Computed values

At the r2SCAN+rVV10 level, a K5Ge2Se5(111) slab in P-1, triclinic shows a surface energy of 0.32 J/m2.
At the r2SCAN+rVV10 level, the (110) surface of ZnAlNOF6 in Imma shows a surface energy of 0.37 J/m2.
According to r2SCAN+rVV10, an ordered ZnSnAs1.5P0.5(010) slab in C2, monoclinic has a surface energy of 0.95 J/m2.
At the r2SCAN+rVV10 level, a CuHg2CdGaTe5(041) slab in C2221, orthorhombic shows a surface energy of 0.39 J/m2.
At the r2SCAN+rVV10 level, a Cs2ScRe(CN)6(410) slab in Fm-3m, cubic (remark: perhaps lowered by a distortion) shows a surface energy of 0.73 J/m2.
According to r²SCAN, the (010) surface of FeSbTe in P21/c has a surface energy of 0.65 J/m2.
At the r2SCAN+rVV10 level, an ordered Na0.5Li0.5Ca2SbO(110) slab in P4/mmm, tetragonal shows a surface energy of 1.15 J/m2.
At the r²SCAN level, a Zr4Ni4GaGe2As(001) slab in I-42m, tetragonal (non-spin-polarized) (remark: may be polar) shows a surface energy of 2.11 J/m2.